{"compound": "FeSeSN3Cl2", "space_group": "P-1", "method": "MACE-MPA-0 (machine-learned potential)", "remark": "doubtful: it includes the strain energy of another functional's geometry", "energy of formation [eV per atom]": 0.15}
{"compound": "Co2Ag3Ni3", "space_group": "Amm2", "method": "r²SCAN", "remark": "doubtful: it includes the strain energy of another functional's geometry", "energy of formation [eV per atom]": 0.24}
{"compound": "As2BeGeNa2", "space_group": "P3m1", "method": "HSE06", "energy of formation [eV per atom]": -0.40}
{"compound": "Ga2Hf2Nb", "space_group": "P4/mbm", "method": "BLYP", "remark": "doubtful: it includes the strain energy of another functional's geometry", "energy of formation [eV per atom]": -0.29}
{"compound": "As2In3P", "space_group": "Pm", "system": "ordered, space group Pm, 50% unlike pairs", "method": "MS0", "remark": "doubtful: it includes the strain energy of another functional's geometry", "energy of formation [eV per atom]": -0.25}
{"compound": "CdCoRhTi", "space_group": "F-43m", "method": "PET-OMat-S (machine-learned potential)", "energy of formation [eV per atom]": -0.26}
{"compound": "CsSbF4 (cesium tetrafluoroantimonate)", "space_group": "C2", "method": "HSE06", "energy of formation [eV per atom]": -2.62}
{"compound": "CuZnAs", "space_group": "P63mc", "method": "HSE06", "remark": "doubtful: it includes the strain energy of another functional's geometry", "energy of formation [eV per atom]": -0.16}
{"compound": "SSeW", "space_group": "P3m1", "method": "rev-vdW-DF2", "energy of formation [eV per atom]": -0.75}
{"compound": "CoNi4Au3", "space_group": "Cmmm", "method": "r2SCAN+rVV10", "remark": "doubtful: it includes the strain energy of another functional's geometry", "energy of formation [eV per atom]": 0.13}
{"compound": "Au2InNiPd", "space_group": "P3m1", "method": "r²SCAN", "remark": "doubtful: it includes the strain energy of another functional's geometry", "energy of formation [eV per atom]": -0.07}
{"compound": "ordered Ge0.5Sn0.5ZrC", "space_group": "I-4m2", "method": "PET-OMat-S (machine-learned potential)", "energy of formation [eV per atom]": 0.30}
{"compound": "FePt5Zn4", "space_group": "P4/mmm", "method": "rVV10", "energy of formation [eV per atom]": -0.45}
{"compound": "O11Sr4Zr4", "space_group": "Amm2", "method": "TPSS", "remark": "doubtful: it includes the strain energy of another functional's geometry", "energy of formation [eV per atom]": -3.19}
{"compound": "PbSi2Ti5", "space_group": "I4/mcm", "method": "SevenNet-0 (machine-learned potential)", "energy of formation [eV per atom]": -0.56}
{"compound": "FeIrSc4", "space_group": "P4/mmm", "method": "BEEF-vdW", "energy of formation [eV per atom]": -0.39}
{"compound": "AgCa2CeS4", "space_group": "P2/m", "method": "MACE-MPA-0 (machine-learned potential)", "energy of formation [eV per atom]": -1.66}
{"compound": "Ge3S3SeZn", "space_group": "R3m", "method": "LDA", "remark": "doubtful: it includes the strain energy of another functional's geometry", "energy of formation [eV per atom]": -0.44}
{"compound": "GaBSi4P2", "space_group": "I-4", "method": "WC", "remark": "doubtful: it includes the strain energy of another functional's geometry", "energy of formation [eV per atom]": -0.04}
{"compound": "Ba3F2Si", "space_group": "Immm", "method": "r²SCAN", "energy of formation [eV per atom]": -2.08}
{"compound": "AgCoCuRu", "space_group": "Pmm2", "method": "SevenNet-0 (machine-learned potential)", "energy of formation [eV per atom]": 0.38}
{"compound": "AlClSe", "space_group": "Pmmn", "method": "MACE-MPA-0+D3(BJ) (machine-learned potential)", "energy of formation [eV per atom]": -1.20}
{"compound": "Ni7RuSi8", "space_group": "Cm", "method": "revTPSS", "remark": "doubtful: it includes the strain energy of another functional's geometry", "energy of formation [eV per atom]": -0.58}
{"compound": "NOBr (nitrosyl bromide)", "space_group": "Pnma", "method": "rVV10", "energy of formation [eV per atom]": -0.14}